DFT results

A neutral Al vacancy (site 3 of 3) in ScGa3Al3N7 [Cm] (42-atom cell) was studied in r²SCAN, where its mean outward shift of the defect site's first shell of neighbours equals 0.247 Å and its largest shift of a host atom equals 0.290 Å.
Within r²SCAN, a neutral Pd vacancy (next to 4 Fe and 8 Pd) in WFePd6 [P4/mmm] (32-atom cell) is found to have a mean outward shift of the defect site's first shell of neighbours of -0.029 Å and a largest shift of a host atom of 0.030 Å.
Within r²SCAN, neutral Mo on the Zn site in intermetallic MoPd6Zn [P4/mmm] (32-atom supercell) is found to have a mean outward shift of the defect site's first shell of neighbours of -0.026 Å and a largest shift of a host atom of 0.043 Å.
Within r²SCAN, a neutral K vacancy in ZnK2Po2 [Ibam] (30-atom supercell) is found to have a mean outward shift of the defect site's first shell of neighbours of -0.019 Å and a largest shift of a host atom of 0.146 Å.
Within r²SCAN, a neutral O vacancy (2-fold site) in vanadium tungsten oxide (VW4O12) [I4/mmm] (34-atom supercell) is found to have a mean outward shift of the defect site's first shell of neighbours of 0.159 Å and a largest shift of a host atom of 1.250 Å.
A neutral Ta vacancy in intermetallic TaW4Ir5 [P4/mmm] (40-atom supercell) was studied in r²SCAN, where its mean outward shift of the defect site's first shell of neighbours equals -0.042 Å and its largest shift of a host atom equals 0.118 Å.
A neutral P vacancy (site 2 of 2) in potassium sodium magnesium phosphide (KNaMg2P2) [P4mm] (24-atom supercell) was studied in r²SCAN, where its mean outward shift of the defect site's first shell of neighbours equals 0.029 Å and its largest shift of a host atom equals 0.152 Å.
Within r²SCAN, a neutral Ni vacancy in intermetallic Rh2NiAl3 [P4/mmm] (24-atom supercell) is found to have a mean outward shift of the defect site's first shell of neighbours of -0.050 Å and a largest shift of a host atom of 0.058 Å.
Within r²SCAN, a neutral Al vacancy in Hf3Au2Al [Fd-3m] (24-atom cell) is found to have a mean outward shift of the defect site's first shell of neighbours of -0.058 Å and a largest shift of a host atom of 0.058 Å.
Within r²SCAN, a neutral N vacancy (next to 3 Hf and 3 Ti) in Hf2Ti5C2N5 [P-1] (28-atom supercell) is found to have a mean outward shift of the defect site's first shell of neighbours of 0.057 Å and a largest shift of a host atom of 0.093 Å.
A neutral In vacancy in In2Ga3AlAs6 [P2] (24-atom cell) was studied in r²SCAN, where its mean outward shift of the defect site's first shell of neighbours equals -0.165 Å and its largest shift of a host atom equals 0.220 Å.
Within r²SCAN, a neutral I vacancy in TiI2O7 [Cmc21] (40-atom supercell) is found to have a mean outward shift of the defect site's first shell of neighbours of -0.743 Å and a largest shift of a host atom of 2.041 Å.
Neutral Pd on the Ge site in calcium palladium indium germanide (Ca3PdIn3Ge2) [P31m] (27-atom supercell) was studied in r²SCAN, where its mean outward shift of the defect site's first shell of neighbours equals -0.024 Å and its largest shift of a host atom equals 0.056 Å.
Within r²SCAN+rVV10, a neutral Se vacancy (site 3 of 4) in PtSn2S2Se4 [P3m1] (63-atom supercell) is found to have a mean outward shift of the defect site's first shell of neighbours of -0.023 Å and a largest shift of a host atom of 0.055 Å.
Neutral Au on the Pt site (site 2 of 3) in intermetallic Mg2Pt5Au [Pbam] (32-atom supercell) was studied in r²SCAN, where its mean outward shift of the defect site's first shell of neighbours equals 0.020 Å and its largest shift of a host atom equals 0.035 Å.
Within r²SCAN, a neutral Ta vacancy in intermetallic Be17Ta2 [R-3m] (38-atom supercell) is found to have a mean outward shift of the defect site's first shell of neighbours of 0.013 Å and a largest shift of a host atom of 0.094 Å.